{"compound": "GeAsSe", "system": "atomically thin sheet, uniaxially strained in-plane by -1%, normal to a shortest lattice vector", "method": "PBEsol", "CBM depth below vacuum [eV]": 3.94}